Compound & Space group & Functional & Average electron effective mass [m₀] \\
\hline
SrZrP$_{2}$O$_{8}$ & C2/m, No. 12 & r2SCAN+D3(BJ)-ATM & 1.91 \\